Task: estimate the PET-OMAD-S (machine-learned potential) result for GaInPSb [Pmm2] (biaxially strained by -1% in the (001) plane).
Answer: E_strained − E_unstrained 1.172 meV per atom and avg. in-plane stress (+ = tension) -0.728 GPa

Task: estimate the SevenNet-0 (machine-learned potential) result for CoNiPd [P3m1] (biaxially strained by -1% in the (11-20) plane).
Answer: E_strained − E_unstrained 2.559 meV per atom and avg. in-plane stress (+ = tension) -3.226 GPa

Task: estimate the PBEsol result for ordered Sn0.25Si0.75O2 [Cmmm] (+1.2% [100] uniaxial strain).
Answer: E_strained − E_unstrained 1.686 meV per atom and uniaxial tensile stress (negative in compression) 5.436 GPa

Q: What does MEAM (force field) give for Ni2Pd [P-3m1] (+1% [0001] uniaxial strain)?
A: The E_strained − E_unstrained is 0.949 meV per atom and the uniaxial tensile stress (negative in compression) is 2.436 GPa.